Relaxed structures from a DFT study of N on O's site near the interface of amorphous HfO2 on amorphous InGaZn4O7

They can include metastable forms and reference structures, such as a clean host or a free molecule. Learned potentials proposed many of the starting structures, and made any amorphous part.

A periodic cell (Ga11Hf40In11NO156Zn44, charge -1), relaxed in r2SCAN:
263
Lattice="11 0 0 0 11 0 0 0 26.5684" pbc="T T T"
O 4.485 8.437 0.148
O 3.048 6.16 0.503
O 10.968 7.108 0.533
Zn 2.84 9.261 0.578
In 1.579 2.486 0.82
O 9.758 9.515 0.839
O 6.825 8.988 0.891
Zn 0.164 10.852 1.014
Zn 7.341 7.113 1.125
O 6.176 5.557 1.304
Zn 5.912 1.776 1.428
O 1.224 4.428 1.495
In 8.031 10.539 1.55
O 5.178 10.949 1.587
O 1.758 10.096 1.818
Zn 4.394 6.18 1.909
O 10.912 1.631 1.986
O 7.862 1.477 2.235
Zn 10.238 7.956 2.172
Zn 3.369 0.11 2.346
O 2.685 1.924 2.5
Zn 5.61 9.183 2.506
O 5.475 3.198 2.642
Ga 9.345 2.402 2.726
O 8.911 4.159 2.672
Zn 6.929 4.412 2.694
O 8.477 7.282 2.766
O 4.649 7.71 3.05
Zn 1.502 5.175 3.221
O 3.449 5.461 3.619
O 7.156 10.025 3.578
Zn 1.016 1.869 3.705
O 0.143 6.506 3.656
In 3.786 3.282 3.764
O 10.317 9.166 3.918
In 9.072 5.729 4.113
O 4.058 10.572 4.114
Zn 5.862 0.249 4.402
Zn 8.261 8.683 4.406
O 9.99 1.885 4.473
O 1.754 3.53 4.476
O 7.112 4.9 4.635
Ga 3.784 7.092 4.562
O 2.284 8.31 4.623
Zn 10.175 10.944 4.687
Ga 0.481 7.945 4.763
O 1.308 0.3 5.095
O 5.055 2.058 5.054
Ga 2.759 10.012 5.208
Zn 6.392 3.366 5.461
O 8.295 7.219 5.665
Zn 1.038 4.663 5.947
O 10.042 4.951 5.861
O 5.003 7.3 5.929
Zn 9.572 3.053 6.076
Zn 6.567 6.14 6.12
O 8.957 10.445 6.118
O 2.29 6.033 6.425
O 6.049 10.834 6.406
Ga 1.214 1.343 6.647
O 0.104 7.948 6.564
O 7.79 2.423 6.736
Zn 4.695 1.29 6.776
Zn 5.379 8.99 6.788
O 0.44 2.961 6.941
O 5.367 4.466 6.889
O 3.328 9.521 6.924
Ga 7.721 0.51 6.952
In 9.491 6.577 7.313
O 2.877 1.155 7.431
Zn 10.217 9.563 7.356
Zn 3.754 5.325 7.464
Zn 1.976 7.607 7.605
O 0.197 0.247 7.738
O 7.638 5.54 7.966
In 6.609 3.643 8.414
O 6.383 8.362 8.386
O 5.267 2 8.516
Ga 2.671 10.454 8.485
Zn 0.669 3.883 8.719
O 10.69 5.559 8.73
O 7.743 0.273 8.765
O 9.435 8.393 8.757
O 2.621 4.128 8.916
O 3.55 6.891 8.887
O 1.515 9.042 8.884
Zn 3.347 2.349 9.206
Ga 0.261 0.922 9.458
Zn 4.651 8.369 9.483
Zn 5.771 0.536 9.642
In 6.734 6.465 9.602
O 4.216 10.257 9.613
O 10.684 2.592 9.812
In 7.741 9.346 9.809
O 2.059 0.762 9.86
O 5.376 4.879 10.041
In 10.971 8.939 10.321
Zn 8.299 1.347 10.435
O 7.39 3.106 10.403
O 10.128 10.879 10.412
In 3.317 5.49 10.452
Ga 10.283 5.911 10.459
O 8.433 6.122 10.872
O 6.063 7.986 10.885
O 4.091 2.092 11.048
O 0.539 7.095 11.085
O 6.929 10.977 11.11
Zn 5.594 3.34 11.362
O 8.96 8.864 11.512
In 3.334 10.978 11.537
Zn 8.415 4.267 11.625
O 10.411 4.543 11.715
Zn 10.762 2.622 11.773
O 1.591 9.774 11.931
O 2.278 4.588 12.067
O 3.72 6.869 12.122
Zn 2.072 7.934 12.173
O 9.085 1.589 12.313
Zn 9.423 10.619 12.274
Zn 2.738 2.664 12.379
Zn 8.296 7.383 12.538
Ga 5.167 7.945 12.593
O 4.722 9.74 12.591
O 1.018 1.798 12.952
Zn 6.392 10.774 12.958
Zn 0.564 5.443 13.055
O 5.133 4.005 13.159
O 6.557 7.028 13.427
O 3.699 0.929 13.465
O 8.158 4.092 13.541
Zn 3.472 5.12 13.6
Zn 1.05 10.843 13.688
O 6.529 1.614 13.786
O 1.387 7.108 13.778
Ga 8.263 2.262 13.882
O 9.547 6.647 13.858
O 10.213 9.953 13.909
Zn 6.463 5.089 13.961
Zn 10.737 8.095 14.346
O 7.181 9.59 14.3
O 2.931 3.2 14.372
O 10.918 4.24 14.6
Zn 4.076 10.26 14.605
Hf 4.787 2.24 14.671
O 4.525 8.208 14.715
O 2.181 9.712 14.875
Hf 1.117 2.663 14.961
O 9.323 1.517 15.193
Hf 9.255 5.224 15.294
O 3.099 5.75 15.422
Hf 2.585 7.71 15.414
Hf 8.764 10.293 15.415
Hf 6.521 7.845 15.538
O 0.972 0.833 15.603
O 7.243 5.882 15.596
O 4.752 0.691 16.017
O 5.07 3.766 16.031
O 8.476 8.324 16.124
O 8.153 3.727 16.187
O 0.651 7.924 16.158
O 7.53 0.45 16.545
O 10.254 9.964 16.704
O 1.812 3.301 16.778
Hf 1.312 10.248 16.88
O 5.369 6.585 17.002
O 5.876 9.107 17.023
Hf 3.351 4.642 17.113
O 9.771 5.991 17.053
Hf 8.707 2.066 17.225
O 2.919 8.787 17.163
Hf 6.584 4.721 17.35
Hf 10.144 7.96 17.516
Hf 5.83 0.076 17.663
O 10.216 3.5 18.03
O 1.921 0.688 18.085
Hf 4.461 7.932 18.187
O 10.134 1.02 18.297
O 7.228 2.887 18.324
O 2.941 6.249 18.298
Hf 0.881 2.304 18.478
O 4.867 4.307 18.475
O 7.668 5.832 18.708
O 0.445 9.265 18.687
O 8.764 8.662 18.921
O 7.471 0.307 19.009
O 4.706 9.899 18.977
Hf 9.548 5.106 19.147
O 5.091 1.511 19.192
O 2.276 3.827 19.168
O 0.144 6.656 19.166
Hf 9.316 10.611 19.573
O 5.596 7.413 19.828
Hf 4.168 3.275 20.061
Hf 1.768 5.673 20.059
Hf 7.177 2.014 20.323
Hf 7.627 7.681 20.272
O 8.615 3.637 20.376
O 0.567 2.037 20.477
Hf 1.131 8.891 20.499
Hf 4.356 0.023 20.557
O 2.712 7.559 20.606
O 2.391 10.425 20.578
O 10.889 4.659 20.748
O 8.945 1.133 20.86
O 8.922 6.392 20.928
O 10.833 10.396 21.045
O 3.314 1.745 21.118
O 5.862 3.442 21.099
O 3.478 4.941 21.206
O 8.305 9.524 21.272
O 6.141 0.548 21.447
Hf 9.963 2.768 21.567
Hf 4.649 7.387 21.68
Hf 1.559 0.856 21.817
O 4.7 9.457 21.861
O 10.924 7.956 22.036
O 6.683 7.976 22.144
O 1.353 5.91 22.284
Hf 10.151 5.903 22.463
O 5.702 5.882 22.596
O 7.783 2.554 22.669
Hf 6.585 10.022 22.692
O 1.577 3.107 22.848
Hf 9.862 9.876 22.841
O 1.609 9.627 22.89
O 10.824 1.106 22.997
Hf 6.432 4.066 22.999
Hf 2.816 4.53 23.119
O 10.221 3.944 23.218
O 8.223 5.487 23.441
O 3.55 7.335 23.373
Hf 1.497 7.637 23.488
O 8.258 10.897 23.549
O 2.523 0.941 23.645
O 4.529 3.45 23.627
O 8.803 8.274 23.767
Hf 7.09 7.082 24.085
O 5.697 0.605 24.244
Hf 0.398 2.505 24.529
O 10.881 6.712 24.451
O 6.073 8.911 24.478
Hf 7.696 1.516 24.636
O 2.315 5.702 24.724
O 10.771 9.641 24.692
Hf 1.813 10.48 24.815
Hf 4.043 1.76 24.919
Zn 9.043 4.199 24.918
O 7.109 3.566 24.984
O 9.464 2.116 25.148
O 5.601 6.054 25.195
O 2.12 8.422 25.334
O 2.314 2.954 25.481
Hf 3.893 7.024 25.453
Hf 9.832 8.089 25.638
O 10.891 4.151 25.735
O 8.169 6.997 25.902
N 3.56 10.902 25.856
O 0.78 0.895 25.959
Hf 5.556 10.15 26.056
O 7.233 0.411 26.311
Zn 5.862 4.378 26.319
O 5.028 2.611 26.438
Hf 1.092 5.603 26.433

A periodic cell (Ga11Hf40In11NO156Zn44, net moment 1 μB), relaxed in r2SCAN:
263
Lattice="11 0 0 0 11 0 0 0 26.5684" pbc="T T T"
O 4.837 2.899 0.036
O 10.948 7.074 0.532
O 2.95 6.569 0.625
In 1.78 2.403 0.792
O 9.751 9.486 0.927
O 6.721 8.967 0.968
Zn 0.182 10.82 1.14
Zn 7.371 7.13 1.169
O 5.209 0.108 1.357
O 1.426 4.396 1.378
O 6.199 5.579 1.382
Zn 5.843 1.932 1.479
Zn 2.791 8.401 1.463
In 8.035 10.53 1.598
O 1.713 9.877 1.847
Zn 3.294 0.098 1.941
Zn 4.419 6.051 1.924
O 10.961 1.622 1.999
O 7.855 1.513 2.184
Zn 10.248 7.946 2.19
O 2.725 1.886 2.608
Zn 5.496 9.276 2.591
Ga 9.37 2.397 2.698
O 8.976 4.172 2.673
Zn 7.008 4.408 2.721
O 5.525 3.238 2.811
O 8.473 7.305 2.798
O 4.258 7.841 2.796
Zn 1.474 5.157 3.136
O 3.463 5.47 3.587
O 0.176 6.542 3.62
O 7.088 10.043 3.566
Zn 1.027 1.891 3.701
In 3.757 3.275 3.824
O 4.107 10.526 3.847
O 10.297 9.193 3.946
In 9.086 5.759 4.129
Zn 5.816 0.327 4.403
O 1.705 3.605 4.43
O 9.981 1.897 4.468
Ga 3.695 7.11 4.526
Zn 8.256 8.753 4.466
O 2.263 8.37 4.63
O 7.161 4.89 4.661
Zn 10.203 10.976 4.699
Ga 0.47 7.978 4.764
O 1.358 0.347 5.076
O 4.99 2.058 5.12
Ga 2.832 10.093 5.066
Zn 6.366 3.366 5.446
O 8.284 7.245 5.674
O 5.094 7.417 5.665
Zn 1.04 4.713 5.924
O 10.057 4.989 5.859
Zn 9.573 3.086 6.056
Zn 6.552 6.159 6.092
O 8.948 10.429 6.088
O 2.356 6.069 6.35
O 6.084 10.863 6.364
Ga 1.217 1.372 6.639
O 0.1 7.929 6.561
O 7.795 2.44 6.722
Zn 5.404 9.01 6.732
Zn 4.692 1.234 6.831
O 3.447 9.71 6.804
Ga 7.744 0.528 6.938
O 0.451 2.999 6.912
O 5.372 4.525 6.87
In 9.472 6.591 7.321
Zn 10.231 9.573 7.341
O 2.859 1.233 7.463
Zn 3.726 5.281 7.489
Zn 1.918 7.548 7.618
O 0.156 0.291 7.701
O 7.649 5.536 7.97
O 6.375 8.351 8.336
In 6.618 3.651 8.395
Ga 2.705 10.478 8.429
O 5.277 2.019 8.525
Zn 0.662 3.891 8.701
O 10.722 5.59 8.712
O 9.443 8.41 8.74
O 7.746 0.278 8.75
O 1.526 9.076 8.787
O 2.62 4.152 8.907
O 3.526 6.896 8.862
Zn 3.337 2.364 9.214
Ga 0.268 0.93 9.437
Zn 4.655 8.371 9.435
Zn 5.779 0.551 9.649
In 6.742 6.462 9.598
O 4.227 10.262 9.581
O 2.059 0.746 9.849
O 10.702 2.602 9.806
In 7.744 9.348 9.788
O 5.371 4.888 10.033
In 0.001 8.961 10.289
Zn 8.305 1.353 10.425
O 7.394 3.115 10.397
Ga 10.306 5.923 10.45
O 10.137 10.885 10.391
In 3.318 5.506 10.459
O 6.07 8.001 10.848
O 8.453 6.125 10.857
O 4.09 2.094 11.043
O 0.579 7.114 11.026
O 6.942 10.979 11.104
Zn 5.595 3.347 11.354
O 8.972 8.866 11.49
In 3.336 10.976 11.519
Zn 8.435 4.269 11.613
O 10.432 4.552 11.703
Zn 10.781 2.623 11.768
O 1.592 9.772 11.906
O 2.296 4.586 12.079
O 3.732 6.881 12.107
Zn 2.079 7.934 12.155
O 9.1 1.59 12.301
Zn 9.432 10.615 12.258
Zn 2.749 2.656 12.39
Zn 8.316 7.387 12.518
Ga 5.184 7.952 12.564
O 4.729 9.742 12.573
O 1.024 1.801 12.965
Zn 6.398 10.775 12.952
Zn 0.577 5.42 13.062
O 5.143 4.002 13.164
O 6.573 7.042 13.403
O 3.717 0.931 13.461
O 8.171 4.09 13.534
Zn 3.481 5.102 13.626
O 1.389 7.096 13.748
Zn 1.045 10.853 13.679
O 6.537 1.61 13.791
O 9.552 6.641 13.845
Ga 8.269 2.257 13.864
Zn 6.476 5.102 13.934
O 10.212 9.957 13.904
Zn 10.738 8.095 14.323
O 7.174 9.604 14.317
O 2.946 3.195 14.384
O 10.921 4.233 14.611
Zn 4.083 10.258 14.59
Hf 4.8 2.235 14.682
O 4.537 8.208 14.706
O 2.183 9.719 14.852
Hf 1.134 2.669 14.984
O 9.296 1.506 15.196
Hf 9.248 5.223 15.279
O 3.092 5.744 15.45
Hf 2.591 7.703 15.371
Hf 8.77 10.294 15.425
Hf 6.529 7.849 15.529
O 0.964 0.839 15.618
O 7.233 5.88 15.584
O 4.768 0.685 16.026
O 5.073 3.76 16.058
O 0.654 7.905 16.124
O 8.487 8.312 16.111
O 8.146 3.733 16.195
O 7.558 0.419 16.62
O 10.267 9.95 16.703
O 1.834 3.285 16.807
Hf 1.323 10.225 16.855
O 5.366 6.561 17.009
O 5.892 9.091 17.044
O 9.756 5.967 17.052
O 2.927 8.754 17.126
Hf 8.716 2.077 17.224
Hf 3.352 4.646 17.156
Hf 6.568 4.704 17.345
Hf 10.16 7.935 17.496
Hf 5.82 0.063 17.686
O 10.233 3.471 18.035
O 1.928 0.64 18.1
Hf 4.46 7.924 18.172
O 10.112 0.998 18.316
O 7.238 2.872 18.345
O 2.947 6.246 18.371
Hf 0.893 2.253 18.498
O 4.868 4.289 18.508
O 0.514 9.2 18.634
O 7.664 5.847 18.73
O 8.783 8.631 18.909
O 4.663 9.895 18.977
O 7.397 0.274 19.097
Hf 9.566 5.079 19.141
O 5.07 1.51 19.242
O 2.28 3.807 19.196
O 0.133 6.613 19.156
Hf 9.261 10.604 19.573
O 5.54 7.353 19.834
Hf 4.14 3.261 20.101
Hf 1.753 5.654 20.096
Hf 7.613 7.569 20.182
Hf 7.166 2.018 20.372
O 8.631 3.62 20.4
O 0.612 1.96 20.49
Hf 1.098 8.911 20.468
Hf 4.357 0.01 20.588
O 10.918 4.624 20.733
O 2.627 7.531 20.743
O 2.399 10.397 20.715
O 8.935 1.134 20.884
O 8.932 6.347 20.922
O 10.777 10.37 21.009
O 5.854 3.492 21.107
O 3.337 1.728 21.208
O 8.289 9.472 21.241
O 3.433 4.904 21.3
O 6.117 0.546 21.538
Hf 10.033 2.746 21.534
Hf 4.629 7.332 21.7
O 4.784 9.387 21.79
Hf 1.595 0.849 21.966
O 10.92 7.935 21.995
O 6.719 7.819 22.089
O 1.307 5.845 22.366
Hf 10.12 5.905 22.484
Hf 6.701 9.876 22.531
O 7.683 2.53 22.702
O 1.502 2.981 22.831
O 5.566 5.9 22.83
Hf 9.904 9.899 22.868
O 10.777 1.111 23.036
Hf 6.379 4.071 23.011
O 1.313 9.752 22.998
O 10.163 3.946 23.195
Hf 2.695 4.462 23.208
O 3.536 7.596 23.4
Hf 1.487 7.676 23.428
O 8.161 5.493 23.461
O 8.207 10.913 23.479
O 4.463 3.474 23.653
O 2.632 0.782 23.8
O 8.8 8.291 23.767
Hf 7.061 7.103 24.133
O 10.873 6.77 24.425
O 6.128 8.979 24.412
Hf 7.648 1.492 24.598
Hf 0.238 2.585 24.563
O 5.529 0.747 24.672
O 2.382 5.825 24.761
O 10.609 9.809 24.828
Zn 8.907 4.262 24.95
Hf 3.956 1.977 25.049
O 6.978 3.589 25
Hf 1.636 10.483 25.003
O 9.33 2.221 25.181
O 2.158 3.21 25.325
O 1.931 8.485 25.287
O 5.541 6.318 25.399
Hf 3.818 7.308 25.445
O 10.729 4.284 25.721
Hf 9.839 8.115 25.657
O 8.167 7.037 25.933
O 0.618 1.01 25.971
Hf 5.734 10.165 26.084
O 7.502 0.223 26.227
Zn 5.82 4.543 26.301
N 2.957 0.634 26.446
Hf 1.067 5.598 26.373
O 4.187 8.931 26.522

A periodic cell (Ga11Hf40In11NO156Zn44, charge +1), relaxed in r2SCAN:
263
Lattice="11 0 0 0 11 0 0 0 26.5684" pbc="T T T"
O 4.443 8.568 0.152
O 10.965 7.136 0.54
O 2.954 6.469 0.678
In 1.328 2.521 0.945
O 6.841 8.942 0.942
O 9.719 9.501 0.855
Zn 0.163 10.766 1.027
Zn 7.391 7.072 1.121
O 2 10.046 1.127
O 6.189 5.553 1.341
Zn 5.862 1.799 1.387
Zn 2.899 8.386 1.442
O 1.203 4.499 1.52
O 5.195 10.957 1.501
In 8.002 10.538 1.57
Zn 4.435 6.024 1.981
Zn 3.353 0.097 2.127
O 10.807 1.506 2.085
O 7.781 1.461 2.25
Zn 10.164 7.91 2.176
O 2.586 1.852 2.5
Zn 5.567 9.134 2.53
O 5.383 3.225 2.583
O 8.888 4.118 2.698
Zn 6.909 4.348 2.72
Ga 9.263 2.353 2.817
O 8.434 7.254 2.793
O 4.233 7.82 2.874
Zn 1.468 5.201 3.251
O 3.45 5.429 3.613
O 7.06 9.982 3.577
In 3.722 3.216 3.745
O 0.104 6.527 3.657
Zn 0.964 1.847 3.772
O 10.271 9.197 3.889
O 3.971 10.594 3.978
In 9.037 5.713 4.137
Zn 5.775 0.248 4.376
O 9.932 1.883 4.547
O 1.712 3.538 4.455
O 2.184 8.375 4.545
Zn 8.214 8.715 4.474
O 7.082 4.884 4.635
Ga 3.609 7.053 4.615
Zn 10.136 10.944 4.737
Ga 0.397 7.974 4.77
O 5.017 2.065 5.037
O 1.262 0.301 5.107
Ga 2.741 10.044 5.168
Zn 6.354 3.368 5.489
O 8.274 7.21 5.673
O 5.054 7.396 5.7
Zn 1.045 4.704 5.934
O 10.048 4.973 5.874
Zn 9.554 3.085 6.136
Zn 6.524 6.153 6.104
O 8.884 10.379 6.105
O 2.385 6.115 6.254
O 6.005 10.851 6.372
O 0.092 7.952 6.574
Ga 1.177 1.361 6.659
O 7.761 2.425 6.739
Zn 5.37 8.99 6.745
Zn 4.675 1.308 6.775
Ga 7.685 0.505 6.935
O 0.46 3.01 6.934
O 5.344 4.512 6.881
O 3.3 9.502 6.875
In 9.464 6.589 7.333
O 2.851 1.136 7.402
Zn 10.202 9.577 7.381
Zn 3.707 5.311 7.479
Zn 1.989 7.676 7.551
O 0.077 0.323 7.711
O 7.626 5.535 7.967
O 6.351 8.348 8.345
In 6.582 3.661 8.418
O 5.232 2.024 8.506
Ga 2.671 10.469 8.466
O 7.701 0.275 8.748
Zn 0.643 3.895 8.729
O 10.688 5.58 8.734
O 3.489 6.911 8.841
O 9.406 8.395 8.755
O 1.454 9.108 8.826
O 2.607 4.157 8.879
Zn 3.319 2.369 9.211
Zn 4.64 8.365 9.446
Ga 0.238 0.936 9.452
Zn 5.752 0.553 9.628
In 6.74 6.465 9.607
O 4.201 10.259 9.59
O 2.043 0.786 9.832
O 10.677 2.609 9.822
In 7.713 9.351 9.799
O 5.346 4.901 10.024
In 10.954 8.95 10.317
Zn 8.277 1.363 10.423
O 7.375 3.128 10.405
In 3.289 5.518 10.441
O 10.102 10.884 10.388
Ga 10.285 5.925 10.47
O 8.432 6.126 10.881
O 6.054 8.002 10.856
O 4.079 2.1 11.04
O 0.552 7.115 11.069
O 6.912 10.991 11.097
Zn 5.58 3.36 11.355
O 8.94 8.869 11.502
In 3.328 10.99 11.525
Zn 8.418 4.274 11.641
O 10.418 4.562 11.73
Zn 10.777 2.639 11.78
O 1.584 9.8 11.919
O 2.289 4.594 12.07
O 3.714 6.888 12.097
Zn 2.072 7.961 12.169
Zn 9.407 10.632 12.245
O 9.089 1.609 12.291
Zn 2.753 2.673 12.399
Zn 8.296 7.388 12.547
Ga 5.17 7.95 12.567
O 4.707 9.738 12.581
Zn 6.377 10.774 12.94
O 1.026 1.833 12.979
Zn 0.575 5.452 13.066
O 5.149 4.008 13.156
O 6.541 7.026 13.423
O 3.717 0.941 13.461
O 8.183 4.108 13.571
Zn 3.502 5.136 13.582
Zn 1.041 10.874 13.685
O 6.547 1.607 13.783
O 1.386 7.126 13.771
Ga 8.273 2.274 13.856
O 9.545 6.67 13.88
O 10.204 9.982 13.877
Zn 6.478 5.083 13.981
Zn 10.742 8.132 14.315
O 7.151 9.588 14.291
O 2.967 3.215 14.407
O 10.941 4.277 14.641
Zn 4.075 10.263 14.601
Hf 4.815 2.228 14.671
O 4.512 8.221 14.732
O 2.175 9.733 14.878
Hf 1.149 2.704 14.989
O 9.3 1.524 15.185
Hf 9.282 5.263 15.334
O 3.126 5.763 15.402
Hf 2.572 7.716 15.411
Hf 8.735 10.324 15.371
Hf 6.499 7.84 15.53
O 0.975 0.872 15.61
O 7.262 5.892 15.615
O 4.769 0.694 16.03
O 5.142 3.773 16.021
O 0.638 7.937 16.148
O 8.463 8.341 16.113
O 8.206 3.767 16.247
O 7.544 0.446 16.578
O 10.246 10 16.618
O 1.852 3.312 16.824
Hf 1.303 10.28 16.855
O 5.368 6.554 17.016
O 5.863 9.093 17.023
Hf 3.41 4.626 17.071
O 9.808 6.016 17.132
Hf 8.74 2.065 17.216
O 2.88 8.777 17.186
Hf 6.596 4.701 17.365
Hf 10.095 8.028 17.451
Hf 5.84 0.053 17.677
O 1.946 0.682 18.092
O 10.27 3.498 18.059
Hf 4.441 7.924 18.182
O 10.145 1.025 18.314
O 7.244 2.837 18.334
O 2.949 6.198 18.26
Hf 0.925 2.292 18.527
O 4.883 4.237 18.489
O 0.309 9.398 18.651
O 7.687 5.823 18.765
O 8.744 8.651 18.904
O 4.713 9.875 18.985
O 7.466 0.241 19.051
Hf 9.587 5.079 19.174
O 5.095 1.476 19.257
O 2.317 3.766 19.262
O 0.291 6.84 19.309
Hf 9.361 10.589 19.561
O 5.62 7.355 19.779
Hf 1.86 5.677 20.031
Hf 4.185 3.214 20.092
Hf 7.658 7.562 20.187
Hf 7.195 1.953 20.321
O 8.639 3.616 20.378
Hf 1.069 8.766 20.356
O 0.643 1.982 20.54
O 2.781 7.586 20.514
O 2.396 10.297 20.598
Hf 4.355 10.951 20.595
O 10.969 4.646 20.718
O 8.971 1.095 20.859
O 9.034 6.376 20.908
O 5.901 3.397 21.126
O 3.627 5.083 21.124
O 10.877 10.344 21.069
O 3.328 1.655 21.234
O 8.345 9.477 21.281
O 6.151 0.5 21.525
Hf 10.014 2.72 21.554
Hf 4.686 7.303 21.602
O 4.769 9.348 21.825
Hf 1.577 0.695 21.879
O 6.748 7.821 22.068
O 10.957 8.034 22.074
O 1.422 5.999 22.264
Hf 10.277 5.883 22.425
Hf 6.686 9.852 22.564
O 7.872 2.511 22.703
O 5.664 5.834 22.694
O 10.804 1.188 22.945
Hf 9.855 9.893 22.852
Hf 6.57 4.062 22.965
O 1.859 3.407 23.103
Hf 3.073 4.853 23.11
O 1.716 9.78 23.063
O 10.325 3.931 23.189
O 3.544 7.241 23.326
O 8.275 5.479 23.392
Hf 1.529 7.763 23.471
O 8.182 10.888 23.553
O 4.664 3.534 23.658
O 8.799 8.297 23.783
O 2.207 1.109 23.871
Hf 7.107 7.042 24.098
O 4.972 0.399 24.362
O 6.129 8.883 24.422
Hf 0.557 2.53 24.481
O 10.954 6.733 24.45
Hf 7.889 1.573 24.651
O 10.787 9.664 24.707
Hf 3.88 2.147 24.923
Zn 9.14 4.273 24.903
O 2.46 5.681 24.88
O 7.226 3.594 24.989
Hf 1.873 10.457 25.071
O 9.598 2.086 25.169
O 5.599 6.137 25.273
O 2.161 8.406 25.29
N 3.933 0.03 25.459
Hf 3.883 7.149 25.483
Hf 9.852 8.092 25.623
O 10.906 4.166 25.744
O 2.279 3.038 25.754
O 8.212 6.939 25.895
O 0.815 0.912 26.086
Hf 5.658 10.069 26.082
O 7.249 0.419 26.22
Zn 5.95 4.441 26.285
O 5.086 2.696 26.385
Hf 1.089 5.632 26.426
